DFT results

Within r²SCAN, cubic barium zirconate (-1.5% isotropic strain within the (001) plane) is found to have a m$_e$* of 0.50 mₑ. Within PW91, a sheet of BiSnSbTe$_4$ (under an in-plane biaxial strain of -1.5%) is found to have a m$_e$* of 0.11 mₑ. Within GGA-PBE, Y$_2$GeSiO$_7$ [Cm, no. 8] (uniaxially strained by +0.75% along [001]) is found to have a m$_e$* of 0.48 mₑ. ZrFe$_2$PbO$_6$ [R3, no. 146] was studied in PW91 (remark: doubtful), where its m$_e$* equals 7.73 mₑ.